DFT results

We ran r2SCAN on thallium selenate (Pnma) and found that its ρ_calc is 6.93 g/cm^3, its energy above the lowest-energy combination of other phases is -54 meV per atom and its atomization energy per atom is 3.47 eV atom⁻¹. Measurements on Tl2SeO4 (Pnma) find a density of 6.88 g/cm³ (orthorhombic).
We ran derived from HSE06, and from the study of a defect (r²SCAN, against HSE06's band edges) on Zn_{In} in In₆WO₁₂ (R3̄) and found that its distance from the dopant's acceptor transition level to the nearer of the VBM and CBM is 1.26 eV.
When NaZr₂Ta₄Bi₂ (I4/mmm) is calculated with r2SCAN, the calculated electronic band gap is 0.00 eV.
When Sc₄Ir₃Cd₂ (I4/mmm) is calculated with r2SCAN, the G is 56 GPa and the Young's modulus (Y) is 143 GPa.